Calculated properties

Task: estimate the r²SCAN+rVV10 result for a 2-atom Ag cluster on β-Si3N4(10-10) with 4.5 NH2 and 4.5 NH per nm² (most favorable stacked or standing-up configuration).
Answer: shortest Ag-Ag internuclear distance in the cluster 2.55 Å, shortest distance to a surface N atom 2.26 Å, total Bader charge of the cluster -0.07 e, cluster net spin magnetic moment from Hirshfeld analysis 0.0 μB and adhesion energy relative to the free cluster frozen in its supported geometry (positive = bound) 1.36 eV